Relaxed structures from a DFT study of interstitial Pd in Ga3AlP4 (P-43m)

They can include metastable forms and reference structures, such as a clean host or a free molecule. Learned potentials proposed many of the starting structures, and made any amorphous part.

A periodic cell (Al6Ga18P24Pd, charge +2), relaxed in r2SCAN:
49
Lattice="-5.4595 -5.4595 5.4595 -5.4595 5.4595 5.4595 -5.4595 0 -10.9189" pbc="T T T"
P -6.846 -1.392 -9.488
P -6.869 1.364 -6.777
Ga -8.425 -2.671 -5.495
Al -5.474 -0.009 -5.459
Ga -8.247 2.756 -5.455
P -9.725 -4.102 -4.078
P -6.819 -1.435 -4.093
P -9.561 1.368 -4.054
Ga -2.69 0.027 -2.771
Ga -11.025 -2.724 -2.704
Ga -8.175 -0.012 -2.731
Ga -10.929 2.709 -2.667
P -9.526 -1.419 -1.435
P -6.772 1.363 -1.418
P -3.994 -1.305 -1.328
P -12.337 1.358 -1.258
P -9.58 4.035 -1.29
Ga -8.172 -2.748 -0.066
Al -10.738 -0.056 -0.048
Al -5.434 0.019 -0.011
Al -0.09 -0.038 -0.002
Ga -8.081 2.726 -0.024
P -9.539 -4.096 1.321
P -6.798 -1.389 1.301
P -9.399 1.353 1.338
P -6.781 4.12 1.332
P -12.278 -1.302 1.356
Pd -12.272 1.345 1.361
P -4.09 1.379 1.364
Ga -10.855 -2.704 2.717
Ga -5.482 -2.74 2.698
Ga -8.104 -0.035 2.724
Ga -2.752 0.019 2.741
Ga -5.458 2.727 2.72
Ga -13.861 -0.071 2.762
Ga -10.675 2.795 2.761
P -12.229 1.364 3.983
P -6.831 -4.077 4.084
P -9.496 -1.366 4.066
P -4.189 -1.305 4.06
P -6.815 1.382 4.096
P -4.153 4.091 4.118
Al -10.859 -0.026 5.408
Ga -8.187 -2.73 5.463
Al -5.496 0.034 5.495
Ga -8.163 2.716 5.489
P -9.557 1.374 6.823
P -6.862 -1.337 6.853
Ga -8.261 -0.034 8.228

A periodic cell (Al6Ga18P24Pd, charge +2, atomic moments summing to 1.4 μB), relaxed in r2SCAN:
49
Lattice="-5.4595 -5.4595 5.4595 -5.4595 5.4595 5.4595 -5.4595 0 -10.9189" pbc="T T T"
P -6.837 1.353 -6.839
Ga -8.327 -2.639 -5.592
Al -5.475 0.007 -5.465
Ga -8.232 2.711 -5.503
P -9.572 -4.117 -4.117
P -6.836 -1.386 -4.109
P -9.574 1.35 -4.109
P -4.101 1.351 -4.107
Ga -10.948 -2.747 -2.751
Ga -2.708 0.012 -2.753
Ga -10.936 2.709 -2.75
Ga -8.208 -0.005 -2.75
Ga -5.448 2.711 -2.722
Ga -5.345 -2.637 -2.624
P -9.522 -1.427 -1.432
P -12.322 1.343 -1.38
P -6.845 1.352 -1.385
P -4.038 -1.302 -1.314
P -9.625 4.028 -1.319
Al -10.849 -0.107 -0.109
Ga -8.202 -2.747 -0.01
Al -5.482 0.015 0.005
Ga -8.189 2.712 -0.011
P -12.298 -1.381 1.348
P -6.849 -1.37 1.335
Pd -12.288 1.355 1.345
P -6.841 4.08 1.348
P -9.572 1.343 1.359
P -4.106 1.37 1.351
Ga -5.498 -2.745 2.69
Ga -8.208 -0.048 2.742
Ga -2.738 0.01 2.696
Ga -5.48 2.708 2.707
Ga -13.762 -0.127 2.816
P -4.178 -1.308 4.016
P -6.821 -4.092 4.089
P -9.557 -1.398 4.09
P -12.277 1.346 4.086
P -6.858 1.366 4.067
P -4.129 4.063 4.074
Al -5.509 0.013 5.45
Al -5.477 5.418 5.422
Ga -8.195 -2.748 5.451
Al -10.9 -0.046 5.45
Ga -8.183 2.71 5.466
P -6.837 -1.376 6.813
P -9.57 1.363 6.812
P -6.832 4.084 6.826
Ga -8.246 -0.054 8.169

A periodic cell (Al6Ga18P24Pd, charge +4), relaxed in r2SCAN:
49
Lattice="-5.4595 -5.4595 5.4595 -5.4595 5.4595 5.4595 -5.4595 0 -10.9189" pbc="T T T"
P -6.791 -1.34 -9.527
P -6.811 1.382 -6.817
Ga -8.365 -2.6 -5.625
Al -5.44 0.018 -5.463
Ga -8.224 2.758 -5.523
P -9.528 -4.087 -4.109
P -6.808 -1.422 -4.109
P -12.256 -1.347 -4.1
P -9.538 1.384 -4.108
Ga -8.185 0.009 -2.753
Ga -2.676 0.044 -2.75
Ga -10.925 -2.725 -2.736
Ga -10.895 2.733 -2.74
Ga -5.261 -2.595 -2.587
P -9.488 -1.405 -1.442
P -6.808 1.385 -1.408
P -3.985 -1.25 -1.289
P -12.32 1.39 -1.35
P -9.601 4.05 -1.311
Al -10.797 -0.087 -0.141
Ga -8.182 -2.725 -0.021
Al -5.454 0.047 0.003
Ga -8.153 2.74 -0.034
P -9.532 -4.084 1.348
P -12.262 -1.293 1.35
P -6.829 -1.342 1.317
Pd -12.253 1.391 1.336
P -6.824 4.108 1.343
P -9.565 1.386 1.362
P -4.079 1.407 1.353
Ga -10.843 -2.706 2.75
Ga -5.482 -2.713 2.683
Ga -8.182 -0.045 2.745
Ga -2.715 0.041 2.703
Ga -5.467 2.721 2.698
Ga -13.753 -0.114 2.839
P -4.182 -1.253 3.997
P -6.778 -4.06 4.097
P -9.507 -1.375 4.104
P -12.225 1.385 4.058
P -6.852 1.4 4.06
P -4.122 4.085 4.058
Al -5.447 5.426 5.415
Ga -8.157 -2.734 5.459
Al -10.852 -0.042 5.454
Al -5.49 0.054 5.451
Ga -8.139 2.749 5.477
P -9.54 1.406 6.813
Ga -8.238 -0.057 8.162

A periodic cell (Al6Ga18P24Pd, charge +4, atomic moments summing to 1.3 μB), relaxed in r2SCAN with forces of up to 0.15 eV/Å left:
49
Lattice="-5.4595 -5.4595 5.4595 -5.4595 5.4595 5.4595 -5.4595 0 -10.9189" pbc="T T T"
P -6.799 1.339 -6.852
Ga -8.167 -2.602 -5.482
Ga -8.183 2.606 -5.466
Al -5.449 0.004 -5.448
P -9.573 -4.059 -4.071
P -6.801 -1.345 -4.073
P -9.557 1.333 -4.086
Ga -10.836 2.793 -2.813
Ga -10.985 -2.635 -2.665
Ga -8.161 0.001 -2.721
Ga -2.727 -0.022 -2.723
Ga -5.336 2.627 -2.632
P -6.794 -4.069 -1.362
P -9.514 -1.367 -1.371
P -4.093 -1.353 -1.367
P -12.27 1.411 -1.379
P -6.83 1.372 -1.36
P -9.561 4.079 -1.34
Ga -8.177 -2.729 0.002
Pd -13.656 -0.034 0.013
Al -10.819 0.007 0.004
Al -5.461 -0.019 0
Al -0.098 -0.009 0.002
Ga -8.181 2.716 -0.003
P -9.526 -4.097 1.349
P -12.236 -1.397 1.397
P -6.824 -1.359 1.368
P -1.403 -1.389 1.376
P -9.531 1.389 1.386
P -4.079 1.369 1.361
P -6.834 4.115 1.352
Ga -5.573 2.632 2.624
Ga -5.48 -2.726 2.719
Ga -8.186 -0.021 2.719
Ga -2.746 -0.004 2.721
Ga -10.895 2.735 2.733
Ga -13.635 -0.006 2.837
P -6.836 -4.08 4.077
P -9.541 -1.346 4.104
P -4.119 -1.348 4.074
P -6.846 1.367 4.104
P -4.127 4.059 4.059
Al -5.464 0.006 5.439
Ga -8.203 2.725 5.445
Ga -8.187 -2.742 5.459
Al -10.918 -0.01 5.456
P -6.821 -1.361 6.794
P -9.587 1.395 6.812
Ga -8.207 0.008 8.075

A periodic cell (Al6Ga18P24Pd), relaxed in r2SCAN:
49
Lattice="-5.4595 -5.4595 5.4595 -5.4595 5.4595 5.4595 -5.4595 0 -10.9189" pbc="T T T"
P -6.826 1.358 -6.822
Ga -8.189 -2.708 -5.461
Al -10.912 -0.001 -5.464
Al -5.456 -0.004 -5.461
Ga -8.182 2.711 -5.46
P -6.818 -1.361 -4.091
P -4.073 1.344 -4.1
P -9.546 1.361 -4.101
P -9.62 -4.028 -4.034
Ga -10.876 2.787 -2.792
Ga -10.962 -2.667 -2.667
Ga -5.452 -2.723 -2.733
Ga -8.191 -0.005 -2.732
Ga -2.712 -0.012 -2.733
Ga -5.407 2.659 -2.67
P -6.811 -4.082 -1.366
P -4.086 -1.366 -1.372
P -12.219 1.425 -1.431
P -9.544 4.103 -1.369
P -9.547 -1.346 -1.34
P -6.832 1.338 -1.345
Ga -8.185 -2.731 0.001
Pd -13.643 -0.007 0.011
Al -10.921 0.01 0.011
Al -5.457 -0.025 -0.001
Ga -8.197 2.726 -0.009
P -1.365 -1.346 1.337
P -4.082 1.341 1.342
P -6.827 4.09 1.342
P -12.211 -1.432 1.432
P -6.83 -1.366 1.368
P -9.556 1.37 1.368
Ga -5.465 -2.723 2.728
Ga -13.635 0.012 2.746
Ga -8.202 -0.008 2.726
Ga -2.724 -0.005 2.725
Ga -5.506 2.664 2.67
P -4.156 4.035 4.023
P -6.82 -4.092 4.086
P -9.541 -1.37 4.11
P -4.096 -1.362 4.084
P -6.839 1.343 4.096
Al -5.45 -5.447 5.443
Ga -8.174 -2.733 5.464
Al -10.915 0.002 5.455
Ga -8.187 2.73 5.453
P -6.826 -1.353 6.821
P -9.565 1.381 6.817
Ga -8.2 0.013 8.163

A periodic cell (Al6Ga18P24Pd, charge +3, atomic moments summing to 0.7 μB), relaxed in r2SCAN:
49
Lattice="-5.4595 -5.4595 5.4595 -5.4595 5.4595 5.4595 -5.4595 0 -10.9189" pbc="T T T"
P -6.811 -1.357 -9.517
P -6.826 1.383 -6.819
Ga -8.366 -2.602 -5.568
Al -5.449 0.03 -5.472
Ga -8.225 2.749 -5.497
P -9.588 -4.084 -4.102
P -6.805 -1.382 -4.11
P -12.278 -1.337 -4.095
P -9.549 1.381 -4.092
Ga -2.674 0.047 -2.759
Ga -10.954 -2.714 -2.734
Ga -8.173 0.021 -2.749
Ga -10.904 2.73 -2.714
Ga -5.254 -2.592 -2.648
P -9.495 -1.399 -1.447
P -6.796 1.381 -1.403
P -3.986 -1.265 -1.31
P -12.32 1.384 -1.306
P -9.59 4.054 -1.308
Al -10.78 -0.09 -0.093
Ga -8.172 -2.724 -0.048
Al -5.443 0.044 -0.005
Ga -8.129 2.743 -0.027
P -9.525 -4.08 1.333
P -6.809 -1.356 1.308
P -12.264 -1.334 1.348
Pd -12.254 1.384 1.34
P -6.804 4.121 1.336
P -9.507 1.38 1.35
P -4.079 1.4 1.352
Ga -10.85 -2.715 2.735
Ga -5.477 -2.721 2.687
Ga -8.157 -0.039 2.727
Ga -2.723 0.041 2.711
Ga -5.455 2.731 2.703
Ga -13.775 -0.112 2.789
P -4.176 -1.268 4.018
P -12.223 1.387 4.009
P -6.788 -4.064 4.096
P -9.507 -1.369 4.083
P -6.838 1.398 4.061
P -4.123 4.088 4.081
Al -10.853 -0.026 5.428
Al -5.472 5.429 5.434
Ga -8.168 -2.726 5.454
Al -5.492 0.053 5.458
Ga -8.143 2.741 5.475
P -9.54 1.397 6.813
Ga -8.24 -0.044 8.187

A periodic cell (Al6Ga18P24Pd, charge +2, atomic moments summing to 1.3 μB), relaxed in r2SCAN with forces of up to 0.26 eV/Å left:
49
Lattice="-5.4595 -5.4595 5.4595 -5.4595 5.4595 5.4595 -5.4595 0 -10.9189" pbc="T T T"
Ga -8.15 -0.003 -8.204
P -9.504 -1.36 -6.838
P -6.815 1.352 -6.815
P -9.549 4.081 -6.822
Ga -8.157 -2.717 -5.463
Al -10.843 0.017 -5.474
Al -5.442 -0.021 -5.464
Ga -8.172 2.725 -5.471
P -9.508 -4.094 -4.116
P -12.139 -1.403 -4.061
P -6.805 -1.363 -4.094
P -9.522 1.38 -4.094
P -12.243 4.114 -4.1
Ga -2.724 -0.005 -2.755
Ga -5.54 2.643 -2.82
Ga -8.179 -0.012 -2.746
Ga -10.882 2.744 -2.748
Ga -10.812 -2.829 -2.638
Ga -13.636 0.004 -2.628
P -9.526 -1.357 -1.357
P -4.085 -1.347 -1.398
P -12.239 1.391 -1.371
P -6.829 1.354 -1.369
P -9.531 4.102 -1.377
Ga -8.166 -2.733 -0.008
Al -16.345 0.005 0.005
Al -10.896 0 -0.006
Al -5.435 0.003 -0.031
Ga -8.179 2.735 -0.022
P -9.524 -4.098 1.34
P -12.276 -1.354 1.339
P -6.795 -1.36 1.326
P -9.551 1.391 1.337
P -4.093 1.347 1.374
P -6.819 4.08 1.362
Ga -8.17 0.024 2.638
Ga -13.628 -0.013 2.721
Ga -10.903 2.734 2.713
Ga -5.434 2.74 2.706
Ga -5.512 -2.65 2.792
P -9.565 -1.389 3.965
P -6.797 -4.115 4.075
P -12.267 1.376 4.07
P -6.802 1.37 4.075
Ga -8.153 2.811 5.429
Ga -8.188 -2.844 5.455
Al -10.982 -0.003 5.459
Pd -8.38 -0.26 5.681
P -9.552 1.474 6.834

A periodic cell (Al6Ga18P24Pd, charge +1, atomic moments summing to 0.6 μB), relaxed in r2SCAN with forces of up to 0.20 eV/Å left:
49
Lattice="-5.4595 -5.4595 5.4595 -5.4595 5.4595 5.4595 -5.4595 0 -10.9189" pbc="T T T"
P -6.68 1.482 -6.857
Pd -8.334 0.26 -5.707
Ga -8.187 -2.746 -5.463
Ga -8.19 2.856 -5.457
Al -5.412 0.048 -5.446
P -9.536 -4.087 -4.1
P -6.809 -1.34 -4.085
P -9.581 1.451 -4.009
Ga -10.844 -2.629 -2.833
Ga -2.729 0.016 -2.731
Ga -8.158 0.051 -2.68
Ga -10.985 2.801 -2.665
P -6.82 -4.067 -1.37
P -9.547 -1.331 -1.37
P -4.095 -1.332 -1.367
P -12.29 1.375 -1.362
P -6.796 1.418 -1.354
P -9.546 4.121 -1.361
Ga -8.184 -2.705 -0.014
Al -10.903 0.035 -0.004
Al -5.45 0.034 -0.007
Ga -8.178 2.763 0.002
P -6.838 -1.316 1.342
P -1.359 -1.333 1.349
P -4.101 1.427 1.347
P -9.527 -4.054 1.377
P -12.253 -1.32 1.379
P -9.542 1.397 1.353
P -6.822 4.135 1.356
Ga -5.548 -2.777 2.637
Ga -2.791 -0.005 2.633
Ga -10.894 -2.7 2.728
Ga -13.642 0.023 2.742
Ga -8.189 0.04 2.723
Ga -10.898 2.74 2.736
Ga -5.464 2.777 2.716
P -6.839 -4.078 4.102
P -4.159 -1.429 4.052
P -9.546 -1.327 4.08
P -6.829 1.421 4.069
Ga -8.183 -2.683 5.44
Al -10.917 0.023 5.444
Al -5.503 0.045 5.42
Ga -8.194 2.766 5.442
Al -5.452 -5.421 5.45
P -6.83 -1.31 6.803
P -9.543 1.391 6.8
Ga -8.192 0.038 8.178
P -9.561 -1.317 9.532

A periodic cell (Al6Ga18P24Pd, charge +1, atomic moments summing to 0.6 μB), relaxed in r2SCAN with forces of up to 0.12 eV/Å left:
49
Lattice="-5.4595 -5.4595 5.4595 -5.4595 5.4595 5.4595 -5.4595 0 -10.9189" pbc="T T T"
P -9.555 -1.367 -6.807
P -6.861 1.354 -6.838
Ga -8.218 -2.749 -5.462
Al -5.511 -0.013 -5.482
Ga -8.24 2.696 -5.478
P -9.623 -4.093 -4.124
P -6.88 -1.36 -4.112
P -4.154 1.347 -4.097
P -9.597 1.351 -4.098
Ga -10.984 -2.747 -2.751
Ga -2.721 0.036 -2.771
Ga -8.233 -0.006 -2.737
Ga -10.973 2.688 -2.733
Ga -5.52 2.724 -2.733
P -9.634 -1.355 -1.396
P -4.055 -1.366 -1.397
P -12.347 1.346 -1.378
P -6.869 1.353 -1.379
P -9.624 4.05 -1.363
Pd -5.921 -2.538 -0.291
Ga -8.37 -2.677 0.029
Al -10.999 -0.006 -0.013
Al -0.043 -0.023 -0.018
Al -5.489 0.059 0.011
Ga -8.212 2.723 -0.019
P -12.338 -1.393 1.344
P -9.584 1.341 1.32
P -1.383 -1.377 1.37
P -4.093 1.365 1.364
P -6.864 4.068 1.365
P -6.824 -1.27 1.497
Ga -13.814 -0.086 2.65
Ga -10.956 2.717 2.615
Ga -2.753 -0.02 2.725
Ga -5.49 2.705 2.719
Ga -5.461 -2.729 2.786
Ga -8.322 0.034 2.792
P -12.304 1.173 3.949
P -6.849 -4.104 4.09
P -9.595 -1.414 4.103
P -6.842 1.339 4.086
P -4.141 4.068 4.089
Ga -8.198 -2.745 5.458
Al -10.953 -0.055 5.454
Al -5.485 -0.022 5.458
Ga -8.172 2.714 5.461
P -6.86 -1.368 6.812
P -9.587 1.357 6.815
Ga -8.238 -0.038 8.186

A periodic cell (Al6Ga18P24Pd), relaxed in r2SCAN with forces of up to 0.22 eV/Å left:
49
Lattice="-5.4595 -5.4595 5.4595 -5.4595 5.4595 5.4595 -5.4595 0 -10.9189" pbc="T T T"
P -6.898 1.204 -6.905
P -9.543 -1.445 -6.788
P -9.527 4.051 -6.803
Ga -8.196 2.669 -5.45
Ga -8.142 -2.783 -5.432
Al -10.886 -0.052 -5.431
Al -5.45 -0.042 -5.448
Al -10.88 5.409 -5.42
P -9.516 -4.139 -4.066
P -12.257 -1.404 -4.065
P -6.776 -1.42 -4.067
P -9.531 1.32 -4.067
P -12.247 4.013 -4.091
P -4.019 1.288 -4.024
Ga -10.903 -2.789 -2.735
Ga -2.67 -0.094 -2.666
Ga -13.615 -0.047 -2.696
Ga -8.115 -0.014 -2.749
Ga -10.89 2.678 -2.692
Ga -5.412 2.701 -2.667
P -9.45 -1.365 -1.365
P -4.062 -1.433 -1.322
P -12.248 1.311 -1.336
P -6.786 1.323 -1.339
P -9.531 4.042 -1.321
Pd -11.038 -2.814 -0.098
Ga -8.116 -2.767 0.045
Al -10.879 -0.041 0.038
Al -5.434 -0.05 0.015
Ga -8.156 2.677 0.028
P -6.769 -1.405 1.411
P -9.509 1.316 1.4
P -4.078 1.316 1.365
P -6.782 4.033 1.393
P -12.291 -1.353 1.465
Ga -2.782 -0.141 2.673
Ga -5.436 -2.803 2.768
Ga -13.66 -0.009 2.818
Ga -8.146 -0.048 2.758
Ga -10.879 2.673 2.758
Ga -5.418 2.673 2.754
P -6.789 -4.156 4.141
P -9.502 -1.397 4.14
P -12.236 1.321 4.139
P -6.78 1.309 4.115
Ga -8.149 -2.779 5.492
Al -10.88 -0.049 5.5
Ga -8.153 2.65 5.48
P -9.52 1.312 6.862

A periodic cell (Al6Ga18P24Pd), relaxed in r2SCAN with forces of up to 0.14 eV/Å left:
49
Lattice="-5.4595 -5.4595 5.4595 -5.4595 5.4595 5.4595 -5.4595 0 -10.9189" pbc="T T T"
P -6.83 1.373 -6.837
Ga -8.202 -2.721 -5.482
Al -5.421 0.045 -5.505
Ga -8.19 2.726 -5.46
P -9.621 -4.15 -4.158
P -6.764 -1.308 -4.151
P -9.558 1.367 -4.099
Ga -10.946 -2.717 -2.741
Pd -8.183 -2.748 -2.72
Ga -13.644 0.002 -2.722
Ga -8.188 0.023 -2.732
Ga -2.73 0.001 -2.741
Ga -10.916 2.731 -2.73
Ga -5.459 2.73 -2.731
P -4.087 -1.353 -1.359
P -12.289 1.376 -1.365
P -6.819 1.368 -1.364
P -9.549 4.093 -1.368
P -9.617 -1.305 -1.309
Ga -8.177 -2.719 0.022
Al -10.958 0.047 0.046
Al -5.454 0.007 -0.004
Ga -8.188 2.728 -0.003
P -9.546 -4.085 1.362
P -12.288 -1.37 1.366
P -6.813 -1.351 1.364
P -9.545 1.373 1.375
P -4.088 1.361 1.359
P -6.829 4.073 1.378
Ga -5.458 -2.725 2.728
Ga -13.646 -0.021 2.728
Ga -8.186 -0.002 2.732
Ga -2.729 -0.003 2.726
Ga -10.891 2.74 2.738
Ga -5.458 2.709 2.729
P -6.827 -4.096 4.076
P -9.538 -1.382 4.089
P -4.104 -1.351 4.093
P -6.829 1.363 4.097
P -4.088 4.075 4.079
P -12.213 1.306 4.16
Al -5.501 5.407 5.412
Ga -8.179 -2.741 5.455
Al -10.875 -0.054 5.506
Al -5.464 0.006 5.46
Ga -8.197 2.721 5.46
P -6.831 -1.354 6.814
P -9.548 1.364 6.838
P -6.837 4.077 6.827

A periodic cell (Al6Ga18P24Pd, charge +1, atomic moments summing to 0.6 μB), relaxed in r2SCAN with forces of up to 0.18 eV/Å left:
49
Lattice="-5.4595 -5.4595 5.4595 -5.4595 5.4595 5.4595 -5.4595 0 -10.9189" pbc="T T T"
Ga -8.113 -0.109 -8.127
P -9.541 -1.401 -6.793
P -6.806 1.351 -6.811
Al -10.888 -0.002 -5.452
Ga -8.162 -2.766 -5.448
Al -5.44 -0.005 -5.441
Ga -8.153 2.719 -5.448
P -9.532 -4.1 -4.074
P -12.233 -1.35 -4.066
P -6.787 -1.399 -4.102
P -9.526 1.367 -4.092
P -12.227 4.065 -4.093
Ga -8.254 -0.12 -2.794
Ga -10.903 -2.75 -2.714
Ga -13.61 0.005 -2.723
Ga -10.882 2.709 -2.712
Ga -2.799 0.053 -2.645
P -6.849 1.279 -1.46
P -12.25 1.354 -1.356
P -9.532 4.103 -1.354
P -9.551 -1.398 -1.327
P -4.081 -1.388 -1.326
P -14.963 -1.344 -1.339
Ga -8.149 -2.745 0.013
Al -16.35 0.001 0.018
Al -10.901 -0.005 0.019
Al -5.451 -0.044 0.022
Ga -8.247 2.658 -0.039
Pd -5.691 2.558 0.219
P -9.542 -4.085 1.364
P -12.277 -1.357 1.375
P -6.802 -1.383 1.391
P -9.542 1.346 1.397
P -3.963 1.346 1.438
P -6.837 4.208 1.461
Ga -5.429 -2.751 2.737
Ga -10.915 -2.732 2.706
Ga -13.627 0.001 2.741
Ga -8.151 -0.006 2.733
Ga -10.899 2.721 2.753
Ga -5.411 2.722 2.822
P -6.79 -4.1 4.109
P -9.522 -1.374 4.106
P -6.803 1.349 4.111
P -12.261 1.357 4.102
Ga -8.103 -2.717 5.489
Al -10.893 0.019 5.48
Ga -8.152 2.715 5.478
P -9.514 1.365 6.837

A periodic cell (Al6Ga18P24Pd, charge +1, atomic moments summing to 0.6 μB), relaxed in r2SCAN with forces of up to 0.17 eV/Å left:
49
Lattice="-5.4595 -5.4595 5.4595 -5.4595 5.4595 5.4595 -5.4595 0 -10.9189" pbc="T T T"
P -6.818 1.373 -6.824
Ga -8.2 -2.733 -5.479
Al -5.459 0.001 -5.47
Ga -8.122 2.752 -5.446
P -9.553 -4.079 -4.088
P -12.269 -1.391 -4.107
P -6.837 -1.362 -4.13
P -9.559 1.377 -4.11
Ga -5.483 -2.722 -2.767
Ga -2.737 0.01 -2.76
Ga -10.915 -2.733 -2.723
Ga -8.194 -0.016 -2.747
Ga -10.922 2.74 -2.711
Ga -5.458 2.717 -2.743
P -6.834 -4.084 -1.406
P -9.56 -1.364 -1.378
P -4.122 -1.344 -1.415
P -14.874 -1.25 -1.351
P -12.297 1.364 -1.382
P -6.837 1.367 -1.395
P -9.554 4.112 -1.383
Ga -8.2 -2.744 -0.037
Al -10.931 -0.002 -0.032
Al -5.482 0.009 -0.039
Ga -8.204 2.725 -0.05
P -9.558 -4.089 1.343
P -6.824 -1.384 1.311
P -9.586 1.389 1.309
P -4.087 1.366 1.318
P -6.856 4.115 1.305
P -12.254 -1.348 1.377
P -1.404 -1.343 1.401
Ga -8.27 -0.06 2.585
Ga -5.393 2.823 2.559
Ga -5.481 -2.711 2.72
Ga -13.649 -0.001 2.708
Ga -2.762 0.056 2.757
P -6.836 -4.089 4.061
P -9.563 -1.371 4.073
P -4.095 -1.368 4.07
P -6.992 1.183 4.109
Pd -5.717 2.897 5.001
Al -5.448 -5.389 5.437
Ga -8.173 -2.713 5.419
Al -10.935 0.012 5.402
Al -5.462 -0.034 5.445
Ga -8.303 2.748 5.436
P -9.606 1.368 6.807
Ga -8.132 0.064 8.064

A periodic cell (Al12Ga36P48Pd, charge +1, atomic moments summing to 0.7 μB), relaxed in r2SCAN:
97
Lattice="5.4595 10.9189 5.4595 5.4595 5.4595 -10.9189 -5.4595 10.9189 -5.4595" pbc="T T T"
P 1.249 17.744 -15.022
Ga 2.722 10.924 -13.645
Ga 2.572 16.317 -13.59
P 4.084 12.295 -12.281
P 4.09 23.192 -12.285
P 1.302 14.961 -12.238
Al 5.439 10.934 -10.909
Ga 2.723 13.632 -10.893
Al -0.019 16.383 -10.893
Ga 2.72 19.114 -10.935
Al 5.451 21.85 -10.905
P 4.076 9.559 -9.568
P 4.096 15.007 -9.56
P 1.376 17.736 -9.56
P 6.809 17.739 -9.567
P 4.087 20.471 -9.564
P 1.338 12.277 -9.544
P -1.374 15.009 -9.538
Ga 5.408 8.204 -8.172
Ga 2.74 10.933 -8.204
Ga 8.179 10.906 -8.182
Ga 5.47 13.642 -8.198
Ga 0.002 13.658 -8.165
Ga 2.74 16.377 -8.193
Ga 0.012 19.096 -8.186
Ga 5.453 19.107 -8.198
Ga 2.72 21.834 -8.193
Ga 5.423 24.541 -8.199
P 1.419 9.508 -6.868
P 4.085 6.809 -6.814
P 6.81 9.549 -6.833
P -1.36 12.268 -6.791
P 4.111 12.279 -6.836
P 1.385 15.008 -6.825
P 6.824 15.008 -6.835
P 4.104 17.738 -6.827
P 9.529 17.741 -6.842
P 1.37 20.464 -6.827
P 6.81 20.48 -6.833
P 4.079 23.191 -6.819
Al 0.133 10.854 -5.51
Al 5.457 10.91 -5.46
Ga 8.173 13.634 -5.463
Ga -2.875 13.706 -5.516
Ga 2.777 13.659 -5.473
Al 0.014 16.356 -5.471
Al 5.472 16.374 -5.468
Al 10.862 16.356 -5.48
Ga 2.732 19.097 -5.465
Ga 8.176 19.111 -5.474
Al 5.444 21.828 -5.457
Ga 2.725 2.725 -5.45
Ga 2.744 8.169 -5.442
P 1.345 6.833 -4.098
P 4.109 9.538 -4.092
P -1.369 9.577 -4.095
Pd -1.346 12.26 -4.102
P 1.457 12.279 -4.095
P 6.811 12.276 -4.099
P -1.365 14.995 -4.096
P 4.116 15.021 -4.093
P 9.528 14.999 -4.096
P 1.357 17.738 -4.1
P 6.831 17.739 -4.107
P 4.088 20.466 -4.086
Ga 2.729 5.479 -2.74
Ga 0.004 8.203 -2.714
Ga 2.778 10.901 -2.709
Ga 5.465 13.646 -2.724
Ga 0.146 13.714 -2.663
Ga 2.758 16.402 -2.748
Ga 8.178 16.37 -2.726
Ga -0.008 19.095 -2.733
Ga 5.462 19.091 -2.747
Ga 2.719 21.821 -2.715
P 1.306 4.136 -1.416
P 4.104 6.81 -1.363
P 1.383 9.552 -1.367
P -1.361 12.279 -1.384
P 6.822 15.01 -1.356
P 4.102 17.757 -1.359
P 1.342 20.472 -1.367
P 4.12 12.28 -1.347
P 1.429 15.064 -1.319
Ga 2.741 8.179 -0.001
Al 0.004 10.899 -0.015
Al 5.474 10.902 0.009
Ga 2.751 13.628 0.02
Al 5.455 16.374 -0.001
Ga 2.716 19.12 -0.015
P 1.374 6.817 1.354
P 4.097 9.547 1.36
P 6.829 12.277 1.374
P 4.086 15.023 1.367
P 1.366 17.755 1.365
Ga 2.719 10.907 2.713
Ga 5.431 13.63 2.708
